First-principles data

| compound | symmetry | theory | remark | net magnetic moment [μB/atom] |
|---|---|---|---|---|
| MoO9TiW | P4mm | r2SCAN meta-GGA | doubtful | 0.16 |
| CuAlF6 | P-3 | DFT (PBEsol) | doubtful | 0.08 |